Crystal	Case	Theory	Remark	Solution energy relative to bulk Sn [eV]	E_sol (ref. free Sn atom) [eV]
an extra Sn atom in amorphous Al2O3	charge 0, mean over cells' lowest sites	PBEsol on r²SCAN geometries	not checked against measurements; a learned potential made the glass	2.83	-0.74